Simulation summary

the gas-phase dissociation SnH3(NH2) → SnH3 + NH2 | CCSD(T)//ωB97X-D3(BJ) (remark: not checked against measurements) | bond dissociation energy at 0 K: 3.16 eV
the gas-phase dissociation CH3CHF → C2H3F + H, parent molecule: 1-fluoroethyl radical | CCSD(T)//ωB97X-D3(BJ) (remark: not checked against measurements) | bond dissociation energy at 0 K: 1.50 eV